Computed values

DFT (r2SCAN) gives Ra2EuB6O12 [R-3, no. 148] an on-site magnetic moment m_Eu of 6.74 Bohr magnetons.

DFT (r2SCAN) gives Co2RhPd [P4/mmm, no. 123] an on-site magnetic moment m_Co of 2.24 Bohr magnetons, an on-site magnetic moment m_Rh of 0.94 Bohr magnetons and an on-site magnetic moment m_Pd of 0.36 Bohr magnetons.

DFT (r2SCAN) predicts that Sr4AuIn [Pnma, no. 62] has an on-site magnetic moment m_In of 0.07 Bohr magnetons.

r2SCAN+U predicts that NiMnSc2O6 [P21/c, no. 14] has an on-site magnetic moment m_Ni of 1.65 Bohr magnetons and an on-site magnetic moment m_Mn of 2.65 Bohr magnetons.

DFT (r2SCAN) gives BiAm3O3 [C2/m, no. 12] an on-site magnetic moment m_Bi of -0.24 Bohr magnetons.

r2SCAN+rVV10 predicts that Cs3Eu2Cl7 [I4/mmm, no. 139] has an on-site magnetic moment m_Eu of 6.83 Bohr magnetons.

DFT (r2SCAN) gives VNiRuGe [I-4m2, no. 119] an on-site magnetic moment m_V of 0.67 Bohr magnetons, an on-site magnetic moment m_Ni of 0.29 Bohr magnetons and an on-site magnetic moment m_Ru of -0.04 Bohr magnetons.

r2SCAN+U predicts that KSr2PuO6 [P21/c, no. 14] has an on-site magnetic moment m_Pu of 1.24 Bohr magnetons.